1. Pd6GeSb2 [P-62m]: r²SCAN bulk modulus 141 GPa
2. trigonal ScFeAs₂ [P3m1]: r²SCAN bulk modulus 70 GPa